Q: What does DFT (LDA) give for In3P2As (P3m1, #156) (P3m1 ordering, 17% unlike pairs)?
A: The energy measured from that of the P3m1 ordering with an unlike-pair fraction of 33% is -0.081 meV per atom.